Calculated properties

LaScNi4 (F-43m) / r2SCAN meta-GGA / Bader volume averaged over La sites 19.3 Å3 / Bader volume averaged over Sc sites 11.2 Å3 / Bader volume averaged over Ni sites 14.7 Å3
Cu2Cd3Cl8 (C2/m) / r²SCAN+rVV10 / Bader volume averaged over Cu sites 14.1 Å3 / Bader volume averaged over Cd sites 15.7 Å3 / Bader volume averaged over Cl sites 27.3 Å3
Zr3CoNiCuAl3 (P-6) / r2SCAN meta-GGA / Bader volume averaged over Zr sites 14.5 Å3 / Bader volume averaged over Co sites 20.5 Å3 / Bader volume averaged over Ni sites 24.2 Å3 / Bader volume averaged over Cu sites 21.1 Å3 / Bader volume averaged over Al sites 11.5 Å3
Sn2Se3S (Pm) / r²SCAN+rVV10 / Bader volume averaged over Sn sites 16.1 Å3 / Bader volume averaged over Se sites 30.8 Å3 / Bader volume averaged over S sites 28.5 Å3
Ta3Ni7 (P-1) / r2SCAN meta-GGA / Bader volume averaged over Ta sites 13.1 Å3 / Bader volume averaged over Ni sites 12.2 Å3
magnesium copper germanide (Mg₂Cu₂Ge) (C2/c, #15) / r2SCAN meta-GGA / Bader volume averaged over Mg sites 6.2 Å3 / Bader volume averaged over Cu sites 20.0 Å3 / Bader volume averaged over Ge sites 27.0 Å3
C₁₆H₁₃NO₄S (P1̄, #2) / r²SCAN+rVV10 / Bader volume averaged over C sites 10.1 Å3 / Bader volume averaged over H sites 6.4 Å3 / Bader volume averaged over O sites 17.3 Å3 / Bader volume averaged over N sites 13.8 Å3 / Bader volume averaged over S sites 5.6 Å3
Rb3Mn4F12 (Im-3m) / r²SCAN+U / Bader volume averaged over Rb sites 21.8 Å3 / Bader volume averaged over Mn sites 9.2 Å3 / Bader volume averaged over F sites 14.5 Å3
copper gold silicide (Cu₆AuSi) (P6̄m2, #187) / r2SCAN meta-GGA / Bader volume averaged over Cu sites 11.2 Å3 / Bader volume averaged over Au sites 17.5 Å3 / Bader volume averaged over Si sites 14.4 Å3
intermetallic CaIn₆Bi (Cmmm, #65) / r2SCAN meta-GGA / Bader volume averaged over Ca sites 15.4 Å3 / Bader volume averaged over In sites 28.6 Å3 / Bader volume averaged over Bi sites 33.4 Å3
yttrium scandium antimonide (Y₂ScSb₂) (P4/mbm, #127) / r²SCAN+rVV10 / Bader volume averaged over Y sites 17.9 Å3 / Bader volume averaged over Sc sites 20.3 Å3 / Bader volume averaged over Sb sites 38.1 Å3
YIrIn5 (P4/mmm) / r2SCAN meta-GGA / Bader volume averaged over Y sites 16.9 Å3 / Bader volume averaged over Ir sites 24.7 Å3 / Bader volume averaged over In sites 23.8 Å3
Rb2NbBr5Cl (I4mm) / r²SCAN+rVV10 / Bader volume averaged over Rb sites 28.4 Å3 / Bader volume averaged over Nb sites 13.0 Å3 / Bader volume averaged over Br sites 36.4 Å3 / Bader volume averaged over Cl sites 31.5 Å3
titanium sulfide (Ti₂S) (Pnma, #62) / r2SCAN meta-GGA / Bader volume averaged over Ti sites 12.1 Å3 / Bader volume averaged over S sites 18.7 Å3
Rb2Pb4O7 (P-1) / r2SCAN meta-GGA / Bader volume averaged over Rb sites 25.3 Å3 / Bader volume averaged over Pb sites 21.7 Å3 / Bader volume averaged over O sites 16.0 Å3
Sc4PtZn3 (P4/mmm) / r2SCAN meta-GGA / Bader volume averaged over Sc sites 11.7 Å3 / Bader volume averaged over Pt sites 27.2 Å3 / Bader volume averaged over Zn sites 24.0 Å3
intermetallic CaPd₆Pt₆ (Immm, #71) / r2SCAN meta-GGA / Bader volume averaged over Ca sites 13.1 Å3 / Bader volume averaged over Pd sites 16.5 Å3 / Bader volume averaged over Pt sites 17.4 Å3
zirconium aluminum nitride (Zr₅Al₃N) (P6₃/mcm, #193) / r2SCAN meta-GGA / Bader volume averaged over Zr sites 16.5 Å3 / Bader volume averaged over Al sites 23.6 Å3 / Bader volume averaged over N sites 12.2 Å3
Mn3NiRh12 (P4/mmm) / r2SCAN meta-GGA / Bader volume averaged over Mn sites 9.8 Å3 / Bader volume averaged over Ni sites 10.4 Å3 / Bader volume averaged over Rh sites 14.8 Å3
Fr₂GeAs₂ (Ibam, #72) / r²SCAN+rVV10 / Bader volume averaged over Fr sites 45.4 Å3 / Bader volume averaged over Ge sites 18.1 Å3 / Bader volume averaged over As sites 39.6 Å3
intermetallic Au₂InAl₃ (P4̄m2, #115) / r2SCAN meta-GGA / Bader volume averaged over Au sites 34.6 Å3 / Bader volume averaged over In sites 20.1 Å3 / Bader volume averaged over Al sites 9.0 Å3
intermetallic Au₂MnIn (Fm3̄m, #225) / r2SCAN meta-GGA / Bader volume averaged over Au sites 22.0 Å3 / Bader volume averaged over Mn sites 12.0 Å3 / Bader volume averaged over In sites 16.0 Å3
Na4H3Cl (R-3m) / r2SCAN meta-GGA / Bader volume averaged over Na sites 9.9 Å3 / Bader volume averaged over H sites 19.8 Å3 / Bader volume averaged over Cl sites 30.9 Å3
calcium iron oxide (CaFe₃O₅) (Cmcm, #63) / r²SCAN+U / Bader volume averaged over Ca sites 10.9 Å3 / Bader volume averaged over Fe sites 8.2 Å3 / Bader volume averaged over O sites 12.2 Å3
copper manganese gallium selenide (Cu₂MnGaSe₄) (I4̄, #82) / r2SCAN meta-GGA / Bader volume averaged over Cu sites 14.9 Å3 / Bader volume averaged over Mn sites 14.7 Å3 / Bader volume averaged over Ga sites 14.7 Å3 / Bader volume averaged over Se sites 29.3 Å3
intermetallic Pd₃AuSn₂ (P3̄m1, #164) / r2SCAN meta-GGA / Bader volume averaged over Pd sites 17.1 Å3 / Bader volume averaged over Au sites 19.2 Å3 / Bader volume averaged over Sn sites 16.7 Å3
La4SiSbS2 (P2/m) / r²SCAN+rVV10 / Bader volume averaged over La sites 23.5 Å3 / Bader volume averaged over Si sites 36.3 Å3 / Bader volume averaged over Sb sites 40.7 Å3 / Bader volume averaged over S sites 30.6 Å3
Ba2SrBi2 (Ibam) / r²SCAN+rVV10 / Bader volume averaged over Ba sites 34.7 Å3 / Bader volume averaged over Sr sites 24.0 Å3 / Bader volume averaged over Bi sites 68.2 Å3
AlAs3O9 (Cc) / r2SCAN meta-GGA / Bader volume averaged over Al sites 3.2 Å3 / Bader volume averaged over As sites 7.9 Å3 / Bader volume averaged over O sites 15.7 Å3
YB (R-3m) / r²SCAN+rVV10 / Bader volume averaged over Y sites 20.4 Å3 / Bader volume averaged over B sites 13.8 Å3
intermetallic WAl₃ (C2/m, #12) / r2SCAN meta-GGA / Bader volume averaged over W sites 32.6 Å3 / Bader volume averaged over Al sites 9.1 Å3
La2GeO4(CO3) (P-1) / r2SCAN meta-GGA / Bader volume averaged over La sites 18.1 Å3 / Bader volume averaged over Ge sites 8.1 Å3 / Bader volume averaged over C sites 2.9 Å3 / Bader volume averaged over O sites 14.3 Å3